DFT results

Within r²SCAN+U, MgVO2 (R-3m, No. 166) is found to have a max. atomic moment of 2.18 μB, a μ0M of 0.00 T and an energy gain of the FM state over the most stable alternative spin configuration of -257 meV per magnetic atom.